DFT results

Q: What does DFT-PBEsol give for Sr3In4O9 in R32, No. 155?
A: The theoretical smallest valence-to-conduction band gap at the same k-point is 1.660 eV.

Task: estimate the DFT-r2SCAN result for AgAu7CuSn2 in Cm, No. 8 (-0.75% [100] uniaxial strain).
Answer: d_max from Ag to its first coordination shell 3.383 angstrom and average strain perpendicular to the loading direction 0.340 %

Q: What does DFT-PBEsol give for PbCd2Se2Te in P3m1, No. 156?
A: The bulk modulus B_0 is 60 GPa.

Q: What does DFT-r2SCAN give for ordered Cd0.625Hg0.375Se0.75Te0.25 in R3m, No. 160 (+0.75% [1-100] uniaxial strain)?
A: The strain energy per atom is 0.181 meV atom⁻¹ and the uniaxial stress σ (positive in tension) is 0.279 GPa.

Task: estimate the DFT-PBEsol result for La3Cu in Imm2, No. 44.
Answer: ΔH_f -0.01 eV atom⁻¹

Q: What does DFT-PBEsol give for BaYbCu2Se2F2 in P4mm, No. 99 (same cell size and shape as BaEuCu2Se2F2) (remark: doubtful: the pseudopotential, basis or grid may have caused an error; 4f levels left out)?
A: The theoretical E_gap is 1.07 eV.

Q: What does DFT-PBEsol give for UCdO4 in R-3m (+1.5% biaxial strain in the (0001) plane)?
A: The ε(0) is 24.4.

Q: What does SCAN+rVV10 give for Fe7Si in I4/mmm, No. 139 (remark: doubtful: it includes the strain energy of another functional's geometry)?
A: The ΔH_f is -0.16 eV atom⁻¹.